Calculated properties

- CsPbBr3(100) (Cmcm, orthorhombic), 6.7 Å film: HISS+SOC ionization potential (IP) 5.22 eV [experiment: CsPbBr3 (orthorhombic perovskite, Pnma): ionisation energy = 5.3 eV (polycrystalline film, measured in air, photoelectron spectroscopy in air)]